{"compound": "tetragonal (P42/nmc) HfO2 with Fe on 18.8% of the cation sites and compensating vacancies on 4.69% of the O sites", "system": "stress-free, one quasi-random Hf26Fe6O61 cell", "method": "r2SCAN+rVV10", "remark": "the tetragonal cell is distorted, and is tetragonal only on average", "mean Born effective charge of Fe [e]": 3.55, "mean Born effective charge of Hf [e]": 5.24, "mean Born effective charge of O [e]": -2.58}
{"compound": "iron-doped ZrO2 in the polar Pca2_1 phase, Fe on 18.8% of cation sites with compensating V_O on 4.69% of O sites", "system": "zero pressure, one Zr26Fe6O61 SQS", "method": "r2SCAN+rVV10", "mean Born effective charge of Fe [e]": 3.69, "mean Born effective charge of Zr [e]": 5.37, "mean Born effective charge of O [e]": -2.65}